Within PBEsol+U, tetragonal LaCrCl₅F (space group I4mm, tetragonal) (remark: doubtful: the cell and its end members may not have kept one structure) is found to have a formation energy referenced to the Fm3̄m phases of LaCrF₆ and LaCrCl₆ of -4.503 meV atom⁻¹.
Within optB88-vdW, tetragonal Fr₃Bi (space group I4/mmm, tetragonal) is found to have a density of states within about 0.4 eV of the Fermi energy of 0.735 states/eV per atom.
Within DFT (LDA), orthorhombic platinum silicide (001) (space group Pnma, orthorhombic) (5.9 Å film) is found to have a workfunction of 4.9 eV. Measurements on PtSi (Pnma) find a work function of 5.4 eV (approximate mid-value of reported values).
A neutral chromium vacancy (V(Cr)) (8-fold site) in tetragonal Cr₈Rh (space group I4/mmm, tetragonal) (27-atom cell) was studied in DFT-r2SCAN, where its average outward displacement of the defect's nearest neighbors equals 0.000 angstrom and its largest atomic shift in the host crystal equals 0.042 angstrom.
Substitutional Re on the Sn site in SnSb₂Te₄ (space group R3̄m) (1 in 4) was studied in DFT-PBEsol, where its total spin magnetic moment of the cell equals 1 Bohr magnetons and its largest atomic spin magnetic moment equals 0.700 Bohr magnetons.
Within r²SCAN+D3(BJ), orthorhombic HfMoGe (space group Pnma, orthorhombic) is found to have a volume per atom of 17 Å3/atom.
Within optB88-vdW, Ag2SnAsSe4 (space group P1) (remark: doubtful: the cell's symmetry or starting geometry may have kept it from a lower structure) is found to have a density of states within about 0.4 eV of the Fermi energy of 0.390 states/eV per atom.
Within DFT-PBEsol, vanadium incorporated on the titanium sublattice in monoclinic Sc₃Ti₂TaN₆ (space group C2/m, monoclinic) (1 in 6) is found to have a cell length a of 5.301 angstrom, a lattice constant b of 9.179 angstrom, a c-axis lattice parameter of 5.348 angstrom, an average distance from the dopant site to its 6 nearest neighbors of 2.143 angstrom and a change in average atomic volume of -0.444 %.
monoclinic ordered RuGe₀.₅Si₀.₅ (space group P2₁, monoclinic) was studied in DFT-PBEsol, where its Hill shear modulus equals 99.29 GPa, its Hill-averaged Young's modulus equals 257.8 GPa, its Hill-averaged Poisson ratio equals 0.298, its longitudinal sound speed in the polycrystalline material equals 6.088 km s⁻¹, its shear sound speed (polycrystalline) equals 3.265 km s⁻¹ and its elastic Debye temperature θD equals 455.9 K.
Within rev-vdW-DF2, cubic Mg₆Ga₂N (111) (space group Fm3̄m, cubic) (19.8 Å film) is found to have a density of states within about 0.2 eV of the Fermi energy of 0.372 states/eV per atom.
A neutral tantalum vacancy (V(Ta)) (4-fold site) in triclinic ordered TaWS₃.₅Te₀.₅ (space group P1, triclinic) (24-atom cell, from the pure elements) was studied in r²SCAN+D3(BJ), where its E_f equals 4.5 eV.
orthorhombic ZnNiGaO₄ (space group Imma, orthorhombic) was studied in DFT-PBEsol, where its density of states within about 0.4 eV of the Fermi energy equals 0.276 states/eV per atom, its spin polarization near EF equals 76.43 % and its largest atomic spin magnetic moment equals 0.749 Bohr magnetons.
Within DFT-HSE06, rhombohedral La₃Pt₄ (space group R3̄, rhombohedral) is found to have a density of states within about 0.4 eV of the Fermi energy of 0.419 states/eV per atom.
A neutral Cu-on-Au antisite (site 2 of 7) in Au14CuGe (space group Amm2) (32-atom cell) was studied in DFT-r2SCAN, where its density of states within about 0.4 eV of the Fermi energy equals 0.311 states/eV per atom.
Within r²SCAN+D3(BJ), monoclinic Ga₆Te₄SeS (space group Cm, monoclinic) is found to have a cell length a of 17.23 angstrom, a lattice constant b of 3.967 angstrom, a c-axis lattice parameter of 10.34 angstrom, a density ρ of 5.102 g/cm³, an average distance from each atom to its closest neighbor of 2.481 angstrom and a ∠(a, c) of the conventional cell of 106.8 °.
Within PET-MAD-S 1.6 (machine-learned potential), monoclinic TlZnCl₃ (space group C2/m, monoclinic) is found to have a bulk elastic modulus of 15 GPa.
Within DFT-HSE06, Ge substituting for Ga in ScGaAl2N4 (space group Cmmm) (1 in 4) (remark: doubtful) is found to have a total spin magnetic moment of the cell of 0.250 Bohr magnetons and a largest atomic spin magnetic moment of 0.092 Bohr magnetons.
The (110) surface of MoCr (space group Pm-3m) (12.7 Å film) was studied in DFT-r2SCAN, where its average distance from each atom to its closest neighbor equals 2.545 angstrom, its film thickness measured between the outermost atomic centers equals 10.57 angstrom and its minimum nearest-neighbour distance equals 2.470 angstrom.
hexagonal LaB₇C (space group P6̄m2, hexagonal) was studied in optPBE-vdW (remark: doubtful: the cell and its end members may not have kept one structure), where its formation energy referenced to the P6/mmm phases of LaC₈ and LaB₈ equals -76.04 meV atom⁻¹.
Within r²SCAN+D3(BJ)-ATM, a neutral zinc vacancy (V(Zn)) (site 2 of 5) in trigonal MgZn₅S₅Te (space group P3m1, trigonal) (48-atom cell, from the pure elements) (remark: doubtful) is found to have an E_f of 3.1 eV.
Within DFT-PBEsol, tetragonal ordered CaSnAs₀.₅P₀.₅ (110) (space group P4mm, tetragonal) (8.9 Å film) (remark: doubtful: the k-mesh, or the interpolation on it, may be too coarse) is found to have a workfunction of 3.7 eV.
A neutral lithium vacancy (V(Li)) in monoclinic LiCa₂ReO₆ (space group C2/m, monoclinic) (40-atom cell) was studied in PBE0-1/3 (remark: doubtful: the k-mesh, or the interpolation on it, may be too coarse), where its calculated largest gap near EF equals 3.443 eV and its calculated energy separation between the highest filled and lowest empty states equals 0.000 eV.
Within DFT-HSE06, tetragonal Ti₃MoC₄ (100) (space group I4/mmm, tetragonal) (10.7 Å film) is found to have a calculated band gap of 0.0 eV.
The (010) surface of Sc2WBiO8 (space group Cmmm) (10.3 Å film) was studied in DFT-PBEsol, where its density of states within about 0.2 eV of the Fermi energy equals 0.115 states/eV per atom.
Manganese incorporated on the indium sublattice (Mn(In)) (site 1 of 2) in orthorhombic indium antimonide (space group Cmcm, orthorhombic) (16.7% Mn) was studied in DFT-PBEsol (remark: doubtful: it relaxed to a cell whose proportions differ from the given one's by over 8%), where its density of states within about 0.4 eV of the Fermi energy equals 0.440 states/eV per atom, its spin polarization near EF equals -2.88 %, its total spin magnetic moment of the cell equals 4.037 Bohr magnetons and its largest atomic spin magnetic moment equals 4.090 Bohr magnetons.
A sheet of ScTaS4 (space group P2/m) (1 layer) was studied in DFT (LDA), where its CBM depth below vacuum equals 6.1 eV.
Within DFT-PBEsol, monoclinic Au₈Al (100) (space group C2/m, monoclinic) (8.8 Å film) is found to have an average distance from each atom to its closest neighbor of 2.735 angstrom, a film thickness measured between the outermost atomic centers of 7.144 angstrom and a minimum nearest-neighbour distance of 2.664 angstrom.
Neutral antisite germanium on the aluminum sublattice (Ge(Al)) in tetragonal BaAgAlGe₂ (space group I4̄m2, tetragonal) (25-atom cell, from the pure elements) was studied in DFT-PBEsol, where its E_f equals 0.4 eV.
tetragonal Hf₂Au₃Cu (space group P4mm, tetragonal) was studied in DFT-r2SCAN, where its density of states within about 0.2 eV of the Fermi energy equals 0.473 states/eV per atom.
Within DFT-HSE06, the (110) surface of VRh2Ga (space group P4/mmm) (7.9 Å film) is found to have a density of states within about 0.2 eV of the Fermi energy of 0.561 states/eV per atom.
Within SOGGA, tetragonal W₄Mo₅ (110) (space group I4/mmm, tetragonal) (13.3 Å film) is found to have a density of states within about 0.2 eV of the Fermi energy of 0.688 states/eV per atom.
rhombohedral Rh₂AgSn₄ (space group R3̄m, rhombohedral) was studied in r²SCAN+D3(BJ), where its density of states within about 0.2 eV of the Fermi energy equals 0.385 states/eV per atom.